First-principles data

crystal, symmetry, system, functional, volume [Å³ per atom]
defect chalcopyrite ZnGa2Te4, -, -, GGA-PBE, 31.4
SnSiO4, P2, -, MACE-MPA-0 (machine-learned potential), 17.8
ScInO3, R32, +2% biaxial strain in the (0001) plane, SevenNet-0 (machine-learned potential), 12.9
Ti3GeO8, Pm, +1% uniaxial strain along [010], GGA-PBEsol, 16.2
Ga3AlP3As, Cm, +3% (001) biaxial strain, PET-OMat-S (machine-learned potential), 22.4
zirconium tantalum titanium silicide (ZrTaTi2Si4), Pmm2, under an applied pressure of 9 GPa, revTPSS, 14.5
aluminum gallium oxide (AlGa3O6), R-3, -, MACE-MPA-0 (machine-learned potential), 9.7
barium aluminum germanide (BaAlGe), P-6m2, +1.5% (0001) biaxial strain, GGA-PBEsol, 28.2
SrCd3F8, Pm-3m, at 8 GPa, r²SCAN, 12.9
In5P3Sb2, R3m, -, PET-MAD-S 1.6+D3(BJ) (machine-learned potential), 28.7
W2Se3Te, Imm2, -, PBE+D3(BJ), 21.0
Hf2TiN2O, I4/mmm, -, GGA-PBEsol, 10.8
palladium ruthenium platinum silicide (Pd2RuPtSi8), Pmm2, -, r²SCAN, 15.6
Ga6AlP2As5, R3m, -, SevenNet-0 (machine-learned potential), 22.9
lead germanide (Pb3Ge5), C222, -, r²SCAN, 24.0
In2Ga3As5, R3m, -0.75% biaxial strain in the (0001) plane, PET-MAD-S 1.6+D3(BJ) (machine-learned potential), 24.4